Calculated properties

When the homogeneous gas reaction in which Rh(CH2CHCH2)(CO)2 oxidatively adds SiH2Cl2 to afford Rh(CH2CHCH2)(SiH2Cl)Cl(CO)2 is calculated with ωB97M-V//ωB97X-D3(BJ) (remark: this method missed its lab check on activation energies), the ΔH‡ (298 K, singlet path, vs. separated reactants) is 67.0 kJ mol⁻¹.

When Ru_Zr in polar orthorhombic ZrO2 is calculated with r2SCAN, the net atomic charge of Ru from Bader analysis, defect charge state +4 is 2.46 e, the net atomic charge of Ru from Bader analysis, defect charge state +3 is 2.37 e, the net atomic charge of Ru from Bader analysis, defect charge state +2 is 2.24 e, the net atomic charge of Ru from Bader analysis, defect charge state +1 is 2.15 e, the net atomic charge of Ru from Bader analysis, defect charge state 0 is 1.88 e and the net atomic charge of Ru from Bader analysis, defect charge state -1 is 1.56 e.

We ran PBEsol on the band of the symmetric Ge-H stretch of GeH3 bonded to Ge (one mode per cell) at the reacting site before the step GeH3* → GeH* + H2(g) (at two bonded surface atoms (Ge-GeH3 and Ge-H)) on H/Si(110) (H-capped everywhere but the reacting site) (supercell cross-section 1.3 nm²) and found that its ν̃_harm is 2053 cm^-1.

We ran transition-state theory on rev-vdW-DF2//r2SCAN+rVV10 on the reaction GeH4(g) → GeH3* + H* (dissociative adsorption) at the two atoms of one dimer (bare Si and bare Si) on clean silicon (001) 2×1 surface with one tin atom just beneath the site (periodic surface cell, 2.36 nm²) (remark: r2SCAN+rVV10 missed its lab check on barriers) and found that its log₁₀ of the first-order rate constant for reaction from the adsorbed state, in s⁻¹, at 800 °C is 10.7 and its log₁₀ of the first-order rate constant for reaction from the adsorbed state, in s⁻¹, at 1000 °C is 11.0.

When H_i in amorphous InGaZnO4 with a low mass density of 5.53 g/cm³ (168-atom supercell, sample 4, E_F at the CBM, referenced to ½H2) is calculated with HSE06 (remark: a learned potential made the glass; the activation energy is too high, to judge by measurements; corrected for the glass's own relaxation), the sum of the lowest formation energy and the long-range migration barrier, charge +1 is 0.32 eV.

We ran scalar-relativistic MP2 on the boron–aluminum neutral-atom pair in isolation (lowest electronic state found, head-on collision, vs. center-of-mass energy) (remark: not checked against measurements) and found that its minimum interatomic separation R_min in a collision at 1000 eV is 0.259 Å and its minimum interatomic separation R_min in a collision at 3000 eV is 0.1388 Å.

We ran r2SCAN-D4//ωB97X-D3(BJ) on the encounter complex in the gas-phase addition reaction of MoO2I2 with H2O yielding MoO(OH)2I2 (calculated as a singlet) (remark: not checked against measurements) and found that its H − H(separated reactants) at 298 K is -27.6 kJ mol⁻¹.

When a 4-layer stack of InSe in AbbA BccB AbbA BccB stacking (site order bottom to top, uppercase = anion, symmetric double-gate doping, T_el = 300 K, fixed ions) is calculated with r2SCAN+rVV10 (remark: not checked against measurements), the fraction of free carriers localised on layer 3 from the bottom at an electron concentration of 1×10¹³ cm⁻² is 0.28, the fraction of free carriers localised on layer 4 from the bottom at an electron concentration of 1×10¹³ cm⁻² is 0.21, the fraction of free carriers localised on layer 1 from the bottom at an electron concentration of 3×10¹³ cm⁻² is 0.27, the fraction of free carriers localised on layer 2 from the bottom at an electron concentration of 3×10¹³ cm⁻² is 0.23, the fraction of free carriers localised on layer 3 from the bottom at an electron concentration of 3×10¹³ cm⁻² is 0.22 and the fraction of free carriers localised on layer 4 from the bottom at an electron concentration of 3×10¹³ cm⁻² is 0.28.

We ran PBEsol on HSE06 geometries on interstitial H (charge -1; 0.9 Å into the amorphous SiO2 from the Si/SiO2 interface at the channel's upper face; nearest its centre are H at 0.0 Å, Si at 1.5 Å and O at 2.3 Å) in a stack of HfO2/SiO2 on a (001)-oriented silicon substrate (remark: atoms' shifts narrowly missed their lab check; one small model of the interface) and found that its initial-state shift in the 2p binding energy of one silicon atom caused by the defect centered 1.5 Å away is -0.75 eV, its initial-state shift in the 1s binding energy of one oxygen atom caused by the defect centered 2.3 Å away is -0.90 eV, its mean initial-state Si 2p core-electron binding energy shift (ΔCEBE) induced by the defect on 2 atoms lying 2.8 Å from its centre is -0.61 eV, its initial-state shift in the 1s binding energy of one oxygen atom caused by the defect centered 2.8 Å away is -0.27 eV, its initial-state shift in the 2p binding energy of one silicon atom caused by the defect centered 3.0 Å away is -0.39 eV and its initial-state shift in the 1s binding energy of one oxygen atom caused by the defect centered 3.1 Å away is -0.35 eV.

When polar Pca2₁ Hf0.5Zr0.5O2 with cation-site Ta and anion-site N fractions of 3.12% and 1.56% respectively (stress-free, one Zr16Hf15TaO63N SQS, homogeneous ferroelectric reversal, oxygen shifting across the cation planes via the Pbcm phase) is calculated with r2SCAN+rVV10 (remark: this method missed its lab check; real films switch at far lower fields), the theoretical intrinsic coercivity from the steepest slope of the polarization-reversal path, forward is 16.0 MV/cm and the intrinsic coercive field from the maximum slope of the switching path, backward is 15.7 MV/cm.

When a C atom (in C5H6HfO; bonded to H, 2 C and Hf; one of 5 alike) of the adsorbed product of the step (O)2Hf(C5H5)(NMe2)* + H2O → (O)2Hf(C5H5)(OH)* + HNMe2 (earlier: HfCp(NMe2)3 binds at O-H and loses NMe2 as HNMe2, then the grafted group loses NMe2 as HNMe2 to another O-H) on hydroxylated monoclinic HfO2(-111), with 2.3 terminal OH and 2.3 bridging OH per nm² (coverage 0.76 per nm²) is calculated with PBEsol ΔSCF on r2SCAN+rVV10 geometries (remark: its lab check passed, but had no case like this; the product may have lower forms), the C 1s core-electron binding energy (CEBE) from the adsorbate-free substrate's vacuum level on a scale anchored to one measured line is 289.77 eV.

We ran transition-state theory on rev-vdW-DF2//r2SCAN+rVV10 (no better than guessing on published processes) on the initial uptake of tricarbonyl(trimethylenemethane)ruthenium after the inhibitor butanal (100 Pa; a full layer wherever it stays) on bare TiN(100) versus amorphous SiO2 with 4.1 OH per nm² (precursor at 10 Pa) (remark: this method missed its lab check on sticking probabilities; first steps on ideal surfaces, not a film's selectivity; one patch of a glass that a learned potential made; the limits are for a further step that takes 1 s or no time; the reference surface relaxed to a lower form; the slab has a lower form; this approach missed its lab check on selectivity; uptake on TiN(100) is rough) and found that its log₁₀ of uptake rate on TiN(100) over SiO2 (lower limit, 250 °C) is -20.7, its log₁₀ of uptake rate on TiN(100) over SiO2 (lower limit, 350 °C) is -18.8, its upper limit of the common logarithm of the ratio of the uptake rate on the (100) surface of TiN to that on SiO2 at 250 °C is -18.3 and its upper limit of the common logarithm of the ratio of the uptake rate on the (100) surface of TiN to that on SiO2 at 350 °C is -13.3.

We ran PBE0-D3(BJ)/SMD//B3LYP-D4 with no outer waters and a literature proton hydration energy on the aqueous equilibrium [Cu(H2O)4]⁺ ⇌ [Cu(OH)(H2O)] + 2 H2O + H⁺ (remark: the same calculation in ωB97M-V/SMD missed its lab check; the method's mean absolute error on like measurements is 4.1 log units) and found that its pKa (25 °C) is 7.3.

When an ordered monolayer of the amine C10H6F17N (R-NH2 → RNH2*, R = 1H,1H,2H,2H-perfluorodecyl) on clean α-Al2O3(0001) surface is calculated with rev-vdW-DF2 (remark: this kind of calculation missed its lab check), the packing density with the lowest energy per molecule among 2.04, 2.56 and 3.41 is 2.04 molecules/nm².

We ran optB88-vdW//rev-vdW-DF2 on the dissociation of adsorbed SiH3SiH2 into adsorbed SiH3 and SiH2 on the Si-terminated CoSi2(111) surface (remark: not checked against measurements; a bond is so stretched that an adsorbate may be little more than its pieces) and found that its reaction energy at infinite separation of the adsorbed species is -0.44 eV.

We ran r2SCAN on an O vacancy holding one H in amorphous In-Zn oxide (In:Zn = 2:1) (charge +1, with H bonded to In at 1.79 Å, In at 2.20 Å, and 2.77 Å from the nearest O) (remark: a learned potential made the glass; this method's wavenumbers just missed their lab check) and found that its top harmonic frequency among the H vibrations is 1597 cm^-1 and its Bader charge of H is -0.44 e.